rev-vdW-DF2//r²SCAN+rVV10 run on initially bare Ag(111), after adsorbing 13.9 O per nm², 0.86 nm² cell (remark: a rebuilt layer, which a real surface needn't reach; r2SCAN+rVV10 missed its lab check on level shifts) finished: work function = 5.49 eV, change in work function from the unmodified surface = 0.75 eV